Calculated properties

Ta$_2$NbC$_3$ [P$\bar{3}$m1, #164], $\mathrm{V_{Nb}}^{0}$ center, supercell size: 48 atoms by PBEsol → N(E) within ~0.4 eV of E$_F$ 0.309 states/eV per atom
Zn2InPN4 [Pmn21] by DD-r2SCANH → calculated widest gap in the density of states around E$_F$ 3.274 eV, calculated gap between the highest occupied and lowest unoccupied levels 3.274 eV
Pb$_2$Sn$_2$SSe$_3$ [P4mm, #99], (1 1 0) face, 9.0 Å thin film by HSE06 → EA 3.42 eV
UVC$_2$ [Pnma, #62] by PBEsol+SOC → calculated bandgap 0.00 eV
BaAuGe [P2$_1$3, #198] by r2SCAN+rVV10 → N(E) within ~0.4 eV of E$_F$ 0.451 states/eV per atom
YSc2AlInN5 [C2/m] by PBEsol → heat of formation -1.36 eV per atom
Ca3Ir2Ge4 [C2/m], (010) surface, 8.6 Å film by r2SCAN+SOC → vacuum work function 4.02 eV
CrPt$_5$ [P4/mmm, #123], (1 1 0) face, 5.7 Å thin film by MS1 → N(E) within ~0.2 eV of E$_F$ 1.158 states/eV per atom, spin polarisation near the Fermi level 15.80 %, highest spin magnetic moment among all atomic sites 3.193 μB